First-principles data

At the r²SCAN+rVV10 level, BaTe5 (Cmmm, No. 65) shows a states at the Fermi level per eV per atom of its element (Ba 5d) of 0.15, a states at the Fermi level per eV per atom of its element (Te 5s) of 0.027 and a states at the Fermi level per eV per atom of its element (Te 5p) of 0.49. At the r²SCAN level, Hf2Pd3In (Cmmm, No. 65) shows a states at the Fermi level per eV per atom of its element (Hf 5d) of 0.64, a states at the Fermi level per eV per atom of its element (Pd 4d) of 0.16, a states at the Fermi level per eV per atom of its element (In 5s) of 0.085 and a states at the Fermi level per eV per atom of its element (In 5p) of 0.19. At the r²SCAN level, La4MgCo (C2/c, No. 15) shows a states at the Fermi level per eV per atom of its element (La 5d) of 0.96, a states at the Fermi level per eV per atom of its element (La 4f) of 0.091 and a states at the Fermi level per eV per atom of its element (Co 3d) of 0.54. At the r²SCAN level, Sr2PtGa3 (Fmmm) shows a states at the Fermi level per eV per atom of its element (Sr 4d) of 0.42, a states at the Fermi level per eV per atom of its element (Pt 5d) of 0.22, a states at the Fermi level per eV per atom of its element (Ga 4s) of 0.058 and a states at the Fermi level per eV per atom of its element (Ga 4p) of 0.62. At the r²SCAN level, Ca8Mg2Rh (C2/m, No. 12) shows a states at the Fermi level per eV per atom of its element (Ca 3d) of 0.72 and a states at the Fermi level per eV per atom of its element (Rh 4d) of 0.18. According to r²SCAN, Pd2ZnAl2 (P4/mbm, No. 127) has a states at the Fermi level per eV per atom of its element (Pd 4d) of 0.096, a states at the Fermi level per eV per atom of its element (Zn 3d) of 0.004 and a states at the Fermi level per eV per atom of its element (Al 3p) of 0.21. According to r²SCAN, Cu9Ga2Al (P4/mmm, No. 123) has a states at the Fermi level per eV per atom of its element (Cu 3d) of 0.099, a states at the Fermi level per eV per atom of its element (Ga 4s) of 0.071, a states at the Fermi level per eV per atom of its element (Ga 4p) of 0.51 and a states at the Fermi level per eV per atom of its element (Al 3p) of 0.48. According to r²SCAN, AuZn2 (Cmcm, No. 63) has a states at the Fermi level per eV per atom of its element (Au 5d) of 0.051 and a states at the Fermi level per eV per atom of its element (Zn 3d) of 0.005. According to r²SCAN, GaV4N2S (P-6m2, No. 187) has a states at the Fermi level per eV per atom of its element (Ga 4s) of 0.010, a states at the Fermi level per eV per atom of its element (Ga 4p) of 0.14, a states at the Fermi level per eV per atom of its element (V 3d) of 1.17, a states at the Fermi level per eV per atom of its element (N 2p) of 0.14 and a states at the Fermi level per eV per atom of its element (S 3p) of 0.17. According to r²SCAN+rVV10, Y4BiAsTe2 (P2/m, No. 10) has a states at the Fermi level per eV per atom of its element (Te 5p) of 0.084. According to r²SCAN, TaV2Al4 (I4/mmm, No. 139) has a states at the Fermi level per eV per atom of its element (Ta 5d) of 1.52, a states at the Fermi level per eV per atom of its element (V 3d) of 0.83 and a states at the Fermi level per eV per atom of its element (Al 3p) of 0.10. According to r²SCAN, CaRhGa5 (P4/mmm, No. 123) has a states at the Fermi level per eV per atom of its element (Ca 3d) of 0.29, a states at the Fermi level per eV per atom of its element (Rh 4d) of 0.31, a states at the Fermi level per eV per atom of its element (Ga 4s) of 0.038 and a states at the Fermi level per eV per atom of its element (Ga 4p) of 0.24. At the r²SCAN level, Bi12ZnO20 (I23, No. 197) shows a states at the Fermi level per eV per atom of its element (Bi 6s) of 0.23, a states at the Fermi level per eV per atom of its element (Bi 6p) of 0.085, a states at the Fermi level per eV per atom of its element (Zn 3d) of 0.087 and a states at the Fermi level per eV per atom of its element (O 2p) of 0.65. According to r²SCAN, NiPdSn (P21/m, No. 11) has a states at the Fermi level per eV per atom of its element (Ni 3d) of 0.62, a states at the Fermi level per eV per atom of its element (Pd 4d) of 0.16, a states at the Fermi level per eV per atom of its element (Sn 5s) of 0.074 and a states at the Fermi level per eV per atom of its element (Sn 5p) of 0.31. At the r²SCAN level, RhPt6In (C2/m, No. 12) shows a states at the Fermi level per eV per atom of its element (Rh 4d) of 1.53, a states at the Fermi level per eV per atom of its element (Pt 5d) of 1.05, a states at the Fermi level per eV per atom of its element (In 5s) of 0.035 and a states at the Fermi level per eV per atom of its element (In 5p) of 0.16. At the r²SCAN level, lanthanum dialuminide (Imma, No. 74) shows a states at the Fermi level per eV per atom of its element (La 5d) of 1.10, a states at the Fermi level per eV per atom of its element (La 4f) of 0.081 and a states at the Fermi level per eV per atom of its element (Al 3p) of 0.31. At the r²SCAN+U+rVV10 level, NaPbCu2Cl6 (P1) shows a states at the Fermi level per eV per atom of its element (Pb 6s) of 0.001, a states at the Fermi level per eV per atom of its element (Pb 6p) of 0.004, a states at the Fermi level per eV per atom of its element (Cu 3d) of 0.38 and a states at the Fermi level per eV per atom of its element (Cl 3p) of 0.083. According to r²SCAN, CaAg2In (P63/mmc, No. 194) has a states at the Fermi level per eV per atom of its element (Ca 3d) of 0.34, a states at the Fermi level per eV per atom of its element (Ag 4d) of 0.037, a states at the Fermi level per eV per atom of its element (In 5s) of 0.044 and a states at the Fermi level per eV per atom of its element (In 5p) of 0.71. At the r²SCAN+rVV10 level, Ca4Sb2N (I4/mmm) shows a states at the Fermi level per eV per atom of its element (Ca 3d) of 0.14, a states at the Fermi level per eV per atom of its element (Sb 5s) of 0.004, a states at the Fermi level per eV per atom of its element (Sb 5p) of 0.82 and a states at the Fermi level per eV per atom of its element (N 2p) of 0.56. At the r²SCAN level, YMn2GeN (Cmcm) shows a states at the Fermi level per eV per atom of its element (Y 4d) of 0.28, a states at the Fermi level per eV per atom of its element (Mn 3d) of 0.58, a states at the Fermi level per eV per atom of its element (Ge 4s) of 0.029, a states at the Fermi level per eV per atom of its element (Ge 4p) of 0.23 and a states at the Fermi level per eV per atom of its element (N 2p) of 0.074. At the r²SCAN level, SrNi4As2 (R-3m, No. 166) shows a states at the Fermi level per eV per atom of its element (Sr 4d) of 0.23, a states at the Fermi level per eV per atom of its element (Ni 3d) of 0.74, a states at the Fermi level per eV per atom of its element (As 4s) of 0.022 and a states at the Fermi level per eV per atom of its element (As 4p) of 0.32. At the r²SCAN level, ordered V2Ge0.5Si0.5N (P-6m2, No. 187) shows a states at the Fermi level per eV per atom of its element (V 3d) of 0.82, a states at the Fermi level per eV per atom of its element (Ge 4s) of 0.015, a states at the Fermi level per eV per atom of its element (Ge 4p) of 0.13, a states at the Fermi level per eV per atom of its element (Si 3p) of 0.15 and a states at the Fermi level per eV per atom of its element (N 2p) of 0.056. According to r²SCAN, Mn3NiP2 (Pmc21, No. 26) has a states at the Fermi level per eV per atom of its element (Mn 3d) of 0.17, a states at the Fermi level per eV per atom of its element (Ni 3d) of 0.16 and a states at the Fermi level per eV per atom of its element (P 3p) of 0.073. According to r²SCAN, CrFe (Cmme, No. 67) has a states at the Fermi level per eV per atom of its element (Cr 3d) of 0.73 and a states at the Fermi level per eV per atom of its element (Fe 3d) of 0.43. According to r²SCAN, ordered Y2In0.5Ga0.5 (P21/m, No. 11) has a states at the Fermi level per eV per atom of its element (Y 4d) of 0.48, a states at the Fermi level per eV per atom of its element (In 5s) of 0.006, a states at the Fermi level per eV per atom of its element (In 5p) of 0.16, a states at the Fermi level per eV per atom of its element (Ga 4s) of 0.012 and a states at the Fermi level per eV per atom of its element (Ga 4p) of 0.16. At the r²SCAN level, AcPt2Si2 (P4/nmm) shows a states at the Fermi level per eV per atom of its element (Ac 6d) of 0.68, a states at the Fermi level per eV per atom of its element (Ac 5f) of 0.12, a states at the Fermi level per eV per atom of its element (Pt 5d) of 0.32 and a states at the Fermi level per eV per atom of its element (Si 3p) of 0.41. At the r²SCAN level, Ti8Al2C3N3 (P-3m1, No. 164) shows a states at the Fermi level per eV per atom of its element (Ti 3d) of 0.66, a states at the Fermi level per eV per atom of its element (Al 3p) of 0.15, a states at the Fermi level per eV per atom of its element (C 2p) of 0.039 and a states at the Fermi level per eV per atom of its element (N 2p) of 0.043. According to r²SCAN, Y4CuGa3 (P4/mmm, No. 123) has a states at the Fermi level per eV per atom of its element (Y 4d) of 0.91, a states at the Fermi level per eV per atom of its element (Cu 3d) of 0.15, a states at the Fermi level per eV per atom of its element (Ga 4s) of 0.026 and a states at the Fermi level per eV per atom of its element (Ga 4p) of 0.21. At the r²SCAN+rVV10 level, TbZrSb (I4/mmm, No. 139) shows a states at the Fermi level per eV per atom of its element (Tb 5d) of 1.18, a states at the Fermi level per eV per atom of its element (Zr 4d) of 1.15, a states at the Fermi level per eV per atom of its element (Sb 5s) of 0.011 and a states at the Fermi level per eV per atom of its element (Sb 5p) of 0.10. At the r²SCAN level, NiMn2S4 (Fd-3m, No. 227) shows a states at the Fermi level per eV per atom of its element (Ni 3d) of 0.85, a states at the Fermi level per eV per atom of its element (Mn 3d) of 0.23 and a states at the Fermi level per eV per atom of its element (S 3p) of 0.26. According to r²SCAN, La2Pd2Pt5Sb (P4/mbm) has a states at the Fermi level per eV per atom of its element (La 5d) of 0.15, a states at the Fermi level per eV per atom of its element (La 4f) of 0.020, a states at the Fermi level per eV per atom of its element (Pd 4d) of 0.11, a states at the Fermi level per eV per atom of its element (Pt 5d) of 0.28, a states at the Fermi level per eV per atom of its element (Sb 5s) of 0.039 and a states at the Fermi level per eV per atom of its element (Sb 5p) of 0.33. At the r²SCAN level, Ti2Pd2Zn3 (C2/m, No. 12) shows a states at the Fermi level per eV per atom of its element (Ti 3d) of 0.74, a states at the Fermi level per eV per atom of its element (Pd 4d) of 0.12 and a states at the Fermi level per eV per atom of its element (Zn 3d) of 0.006.